First-principles data

Compound	Space group	Theory	Effective density of valence states at 300 K [per cm³]	Distance to the next valence band of its spin [eV]	Distance to the valence top of the other spin [eV]
rhombohedral Rb2CoNp3O12	No. 166	r²SCAN	2.3e+21	0.00	0.01